crystal  space group  system  functional  remark  result
monoclinic zirconium dioxide  P21/c  Ta dopant on a Zr site, M_tot = 0 μ_B at q = +1, M_tot = 1 μ_B at q = 0  HSE06 hybrid DFT  -  (0/+) CTL above the VBM 4.61 eV; donor ionization energy (0/+) 0.68 eV
orthorhombic antimony triselenide  -  Ta dopant on a Sb site, substitutional on Wyckoff letter c (multiplicity 4), selenium coordination number 5, mean neighbour distance 2.84 Å  DD-RSH-CAM  spin-orbit coupling matters here, and is left out; less sure for a partly filled d or f shell  (+/2+) CTL above the VBM 1.00 eV; (+/2+) CTL below the CBM 0.37 eV
HZO (HfZrO4)  Pc  defect pair of H at an interstitial site and a Mg dopant on a Hf site, spin-polarized, total moment 1 μB at charge state 0 and 0 μB at charge state -1, not the lowest-energy structure but a metastable one at charge state 0  DD-r2SCAN  one charge is never the lowest (negative U); the host itself traps this carrier about as well  acceptor ionization energy (-/0) 1.05 eV; (-/0) CTL below the CBM 5.28 eV
an extra Ir atom in amorphous sp²-bonded BN  -  mean over cells' lowest sites  r2SCAN meta-GGA  not checked against measurements; the glass is a bond-switching model; the guest binds to a flaw of the glass in some cells; an electronic state is unsure  (+/2+) CTL above the VBM 0.11 eV
aluminum nitride (AlN)  -  defect pair of a Ti dopant on an Al site and an O dopant on a N site, lowest-energy configuration for each charge state  DD-r2SCAN  not checked against measurements  acceptor ionization energy (-/0) 5.87 eV; dε(0/-1)/dP, referenced to the VBM 12 meV/GPa; pressure coefficient of the depth of the (0/-1) charge transition level below the conduction band edge 32 meV/GPa
dysprosia (Dy2O3)  Ia-3  Mo at an interstitial site  r2SCAN with HSE06 band edges  a lower state may be missing; less sure for a partly filled d or f shell; a charge may not be stable; the host's gap may be too narrow  (+/2+) CTL above the VBM 3.16 eV; (+/2+) CTL below the CBM 2.30 eV
anatase (titanium dioxide)  -  vanadium dopant on a Ti site, M_tot = 1 μ_B at q = 0, M_tot = 2 μ_B at q = -1  DD-r2SCAN  -  acceptor ionization energy (-/0) 3.02 eV; (-/0) CTL below the CBM 0.95 eV
Ta_W in freestanding 1L WS2 (2H phase, biaxial strain ε = +2%)  -  -  r2SCAN+rVV10+SOC  such values missed their lab check  (0/+) CTL above the VBM -0.28 eV; donor ionization energy (0/+) 1.71 eV; vacuum-aligned ε(+1/0) -6.07 eV; acceptor ionization energy (-/0) 0.51 eV; (-/0) CTL below the CBM 0.92 eV; vacuum-aligned ε(0/-1) -5.29 eV
beta-silicon nitride  -  Ta dopant on a Si site  G0W0 from r2SCAN + r2SCAN relaxation energies  spin-orbit coupling matters here, and is left out; less sure for a partly filled d or f shell; a charge may not be stable; an unsure finite-size correction; the carriers may be the host's own; the host's gap may be too narrow; not converged with the cell's size; not checked against measurements  (4-/3-) CTL above the VBM 6.13 eV
tetragonal STO  I4/mcm  Hg dopant on a Ti site, spin-polarized, total moment 0 μB at charge state 0 and 1 μB at charge state -1, not the lowest-energy structure but a metastable one at charge state 0  r2SCAN meta-GGA  one charge is never the lowest (negative U); depends on the cell's size; may include a distortion of the host itself; this method missed its lab check  acceptor ionization energy (-/0) 0.55 eV; (-/0) CTL below the CBM 1.75 eV
aluminum arsenide (AlAs)  -  Al-on-As antisite, M_tot = 2 μ_B at q = 0, M_tot = 1 μ_B at q = -1  HSE06 hybrid DFT  -  acceptor ionization energy (-/0) 1.15 eV; (-/0) CTL below the CBM 0.93 eV
As adatom on free-standing monolayer 2H-WSe2  -  -  r2SCAN+rVV10+SOC  the same atoms are lower as another defect; such values missed their lab check  (0/+) CTL above the VBM -0.12 eV; donor ionization energy (0/+) 1.53 eV; vacuum-aligned ε(+1/0) -5.21 eV; acceptor ionization energy (-/0) 1.31 eV; (-/0) CTL below the CBM 0.10 eV; vacuum-aligned ε(0/-1) -3.78 eV